* Ga_Hf near the a-HfO2/a-InGa3Zn2O8 interface, a-HfO2 side, 0.8 Å from interface 2, site with 6 O nearest neighbors: TASK (remark: one site in one model; involves a charge at which the stack's own anions bond to each other; the same calculation in HSE06 missed its lab check) ε(+1/-1) − E_VBM, a-InGa3Zn2O8 0.19 eV
* nitrogen substituting for oxygen together with added hydrogen near the amorphous Al2O3/amorphous InGa3Zn2O8 interface, z = 2.5 Å into amorphous InGa3Zn2O8, with z = 0 at interface 1: r2SCAN meta-GGA (remark: one site in one model; the glass itself may hold the carrier; the passivant doesn't stay bonded at the defect; includes a wider rearrangement of the stack; an unsure charge correction; the same calculation in HSE06 missed its lab check) ε(+6/0) − E_VBM, a-InGa3Zn2O8 1.14 eV, ε(+5/0) − E_VBM, a-InGa3Zn2O8 1.16 eV